First-principles data

[DFT (r2SCAN)] Co4Fe2Ni, slab cut parallel to the (100) plane, ~10 Å thick, indexed on the ordered crystal's axes, outermost Co replaced by Ir: density of electronic states g(E) within roughly 0.2 eV on either side of the Fermi level = 0.805 states/eV per atom, spin polarization near the Fermi level = -60.17 %, maximum atom-resolved spin moment = 3.011 μ_B
[DFT-PBEsol] GaSnTe2 in P4/mmm, (110) face, 9.1 Å slab: density of electronic states g(E) within roughly 0.2 eV on either side of the Fermi level = 0.379 states/eV per atom
[DFT (r2SCAN)] AlCoCu in F-43m, (110) face, 9.7 Å slab: density of electronic states g(E) within roughly 0.2 eV on either side of the Fermi level = 0.834 states/eV per atom, spin polarization near the Fermi level = -51.49 %, maximum atom-resolved spin moment = 1.604 μ_B
[DFT (LDA)] CoFe3, slab cut parallel to the (010) plane, ≈8-Å-thick layer, film plane {110} in the underlying cubic frame, outermost Co exchanged for Pd: density of electronic states g(E) within roughly 0.2 eV on either side of the Fermi level = 1.007 states/eV per atom, spin polarization near the Fermi level = -43.59 %, maximum atom-resolved spin moment = 2.784 μ_B
[DFT-PBEsol] hcp elemental ruthenium in P63/mmc, (10-10) face, 9.3 Å slab: density of electronic states g(E) within roughly 0.2 eV on either side of the Fermi level = 1.275 states/eV per atom
[DFT (LDA)] Al2Ge2Se5 in P-3m1, nanosheet, 2-layer: density of electronic states g(E) within roughly 0.2 eV on either side of the Fermi level = 0.032 states/eV per atom
[DFT (LDA)] Bi2Ga3P in Imm2, (100) face, 6.4 Å slab (remark: doubtful): density of electronic states g(E) within roughly 0.2 eV on either side of the Fermi level = 0.112 states/eV per atom
[r2SCAN+rVV10] BiNa in P4/mmm: density of electronic states g(E) within roughly 0.2 eV on either side of the Fermi level = 0.366 states/eV per atom